| Crystal | Space group | Method | Refractive index | Birefringence | experimental value |
|---|---|---|---|---|---|
| Na2CaSiO4 | I-4 | r2SCAN, of the electrons alone, at long wavelengths | 1.588 | 0.032 | Na2CaSiO4 (P213): refractive index 1.6 (single crystal, at 589 nm, 298 K) |
| ScSn2TaO6 | R3m | r2SCAN, of the electrons alone, at long wavelengths | 2.350 | 0.120 | - |
| K₂YScO₄ | P2/c | r2SCAN, of the electrons alone, at long wavelengths | 1.863 | 0.151 | - |
| K2PtAs2 | Cmcm | r2SCAN, of the electrons alone, at long wavelengths | 2.862 | 0.923 | - |
| Na₂MoO₄ | Fddd | r2SCAN, of the electrons alone, at long wavelengths | 1.627 | 0.061 | Na2MoO4 (Fd-3m): refractive index 1.714 |
| NaYS₂ | R3̄m | r2SCAN, of the electrons alone, at long wavelengths | 2.177 | 0.255 | - |
| LuPO₄ | I4₁/a | r2SCAN, of the electrons alone, at long wavelengths | 1.860 | 0.020 | LuPO4 (I41/amd): refractive index 1.855 (at 589 nm, along c) |
| monoclinic AlNbO₄ | - | r2SCAN, of the electrons alone, at long wavelengths | 1.975 | 0.120 | - |
| ZnTiF6 | Fm-3m | r2SCAN, of the electrons alone, at long wavelengths | 1.540 | 0.000 | - |
| KNaB₂O₄ | R32 | PBEsol, of the electrons alone, at long wavelengths | 1.569 | 0.122 | - |
| K₂W₄O₁₃ | C2 | r2SCAN, of the electrons alone, at long wavelengths | 1.924 | 0.281 | - |
| Sr₃B₂N₄ | Pm3̄m | r2SCAN, of the electrons alone, at long wavelengths | 1.970 | 0.000 | - |
| Zn₂PoO₃Br₂ | Pccn | r2SCAN, of the electrons alone, at long wavelengths | 2.047 | 0.091 | - |
| NbP₅O₁₅ | P1 | r2SCAN, of the electrons alone, at long wavelengths | 1.678 | 0.115 | - |
| AgBC₄N₄ | P4̄3m | r2SCAN, of the electrons alone, at long wavelengths | 1.561 | 0.000 | - |
| BaIF | Pnma | r2SCAN, of the electrons alone, at long wavelengths | 1.784 | 0.036 | - |
| LuMgF5 | P212121 | r2SCAN, of the electrons alone, at long wavelengths | 1.534 | 0.023 | - |
| Ca2LuAsO6 | R-3 | r2SCAN, of the electrons alone, at long wavelengths | 1.964 | 0.034 | - |
| Be₇SiN₆ | Cm | r2SCAN, of the electrons alone, at long wavelengths | 2.098 | 0.108 | - |
| Li₂BiSbO₆ | C2 | r2SCAN, of the electrons alone, at long wavelengths | 1.934 | 0.303 | - |
| Li₁₀Sc₃TeBr₁₇ | I4̄c2 | r2SCAN, of the electrons alone, at long wavelengths | 1.912 | 0.116 | - |
| AlAsO₄ | I4₁md | r2SCAN, of the electrons alone, at long wavelengths | 1.970 | 0.015 | AlAsO4 (trigonal, P3121): refractive index 1.596 (at 589.6 nm) |
| NbS2ICl | P-1 | r2SCAN, of the electrons alone | 2.375 | 0.496 | - |
| K₂Dy₄Cu₄S₉ | C2/m | r2SCAN, of the electrons alone | 2.549 | 0.165 | - |
| Tl₂BiInS₄ | P2/m | r2SCAN, of the electrons alone, at long wavelengths | 3.268 | 0.151 | - |
| Li2TiO3 | Cmc21 | r2SCAN, of the electrons alone, at long wavelengths | 1.801 | 0.030 | - |
| LiSrBr₃ | R3c | r2SCAN, of the electrons alone, at long wavelengths | 1.731 | 0.010 | - |
| LaCuAsI | P3̄m1 | r2SCAN, of the electrons alone, at long wavelengths | 2.923 | 0.709 | - |
| NaAs | P2₁2₁2₁ | r2SCAN, of the electrons alone, at long wavelengths | 2.898 | 0.548 | - |
| YSBr | Pnma | r2SCAN, of the electrons alone, at long wavelengths | 2.239 | 0.046 | - |
| LiNbIrIn | F4̄3m | r2SCAN, of the electrons alone, at long wavelengths | 4.740 | 0.000 | - |
| Sr2TiO4 | P4/mmm | r2SCAN, of the electrons alone, at long wavelengths | 2.150 | 0.058 | - |